First-principles data

- orthorhombic GeS (Pnma), r2SCAN+rVV10 optimized structure: HISS calculated E_gap 1.94 eV; vs lab value: band gap 1.7 eV (approximate value)